the reaction Ru(C2H5)Cp(CO)2* → Ru(CH3CH)Cp(CO)2* + H* on Ru(0001) precovered with 5.0 C2H5 per nm², 1.59 nm² cell by optB88-vdW//rev-vdW-DF2 (remark: the same calculation in rev-vdW-DF2 missed its lab check on clean surfaces' barriers; the layer rearranges into a higher form than its reference, and a lower one may exist; the search may have missed a lower arrangement of the layer; any barrier to entering the layer is left out) -> ETS − E(gas-phase reactant) -0.67 eV
the reaction HCHO* → HCO* + H* on Mo(110) precovered with 10.7 O per nm², 1.12 nm² cell by rev-vdW-DF2 (remark: this method missed its lab check on clean surfaces' barriers; the layer has a lower arrangement that the search missed; any barrier to entering the layer is left out) -> ETS − E(gas-phase reactant) -1.17 eV